Computed values

According to PBEsol, PbSn$_{2}$C$_{3}$ (space group P3m1, no. 156) (-2% strain applied along the [0001] axis) has an energy relative to the unstrained cell of 5.513 meV/atom and a uniaxial stress, positive in tension of -5.087 GPa.
According to PBEsol, CsAuBr2Cl (space group Cm) (at 2 GPa) has a calculated band gap of 0.00 eV.